Simulation summary

According to DFT (PBE), double perovskite La2LiO6Ru (remark: not the ground state) has a minimum distance from Ru to its nearest neighbors of 1.968 Å and a largest Ru–ligand distance in the first coordination shell of 1.978 Å.